When F-terminated rutile GeO₂(110) (terminal fluorine 5.6 nm⁻², bridging fluorine 5.6 nm⁻²) with HF then adsorbed at a coverage of 7.5 nm⁻² (surface area of 1.07 nm² per cell) is calculated with r2SCAN+rVV10 (remark: a rebuilt layer, which a real surface needn't reach; sensitive to the slab's thickness), the vacuum-referenced VBM of the slab's upper half is -9.20 eV and the CBM of the slab's upper half vs. vacuum is -6.38 eV. We ran r2SCAN+rVV10 on the hydroxylated monoclinic ZrO₂(001) surface bearing 7.5 bridging OH/nm², after 7.5 OH/nm² were substituted by Br (surface area of 1.07 nm² per cell) and found that its vacuum-referenced VBM of the slab's upper half is -7.35 eV and its CBM of the slab's upper half vs. vacuum is -4.04 eV. We ran HSE06//r2SCAN+rVV10 on initially adsorbate-free hexagonal La₂O₃(0001) bearing 1.7 adsorbed HBr per nm² (surface area of 1.20 nm² per cell) and found that its vacuum-referenced VBM of the slab's upper half is -6.79 eV and its CBM of the slab's upper half vs. vacuum is -1.75 eV. We ran HSE06//r2SCAN+rVV10 on 4H-SiC(0001) with one H on each top Si atom, after adsorbing 3.1 HCl per nm² (surface area of 0.98 nm² per cell) (remark: a rebuilt layer, which a real surface needn't reach; on the hexagonally stacked one of this polytype's two terraces; r2SCAN+rVV10 missed its lab check on level shifts) and found that its vacuum-referenced VBM of the slab's upper half is -6.55 eV and its CBM of the slab's upper half vs. vacuum is -3.30 eV.